First-principles data

Within r2SCAN meta-GGA, monoclinic Na$_2$O$_6$OsPb$_2$ (#12) is found to have a J$_s$ of 0.13 T and a spin polarisation at the Fermi level of 100 %.